Computed values

| Crystal | Space group | Functional | net magnetic moment μ [μ_B/atom] |
|---|---|---|---|
| BeCdGe₂As₄ | #82 | r2SCANh | 0.00 |
| MgNiSnO4 | P4122 | r2SCAN meta-GGA | 0.00 |